DFT results

r2SCAN+rVV10//rev-vdW-DF2 run on NH3 overlayer on NiSi(010) (mixed Ni/Si termination, b < a < c), slab cell with a surface area of 1.16 nm² (remark: not checked against measurements) finished: ΔE_ads per adsorbate (mean, 0.9 nm^-2, negative = exothermic) = -1.31 eV, ΔE_ads per adsorbate (mean, 3.5 nm^-2, negative = exothermic) = -1.10 eV, ΔE_ads per adsorbate (mean, 5.2 nm^-2, negative = exothermic) = -0.86 eV, ΔE_ads per adsorbate (mean, 6.9 nm^-2, negative = exothermic) = -0.72 eV